DFT results

* ZrCl4 adsorbed on bare Ir(111), coverage 0.98 per nm², intact: vdW-DF2 shortest adsorbate–surface Zr–Ir distance 2.60 angstrom